Computed values

Ga5MgPt4 (space group No. 8), +2% uniaxial strain along [001], other dimensions held by CHGNet 0.3.0 (machine-learned potential) → E(ε) − E(0) 2.737 meV atom⁻¹, uniaxial stress (tension positive) 2.449 GPa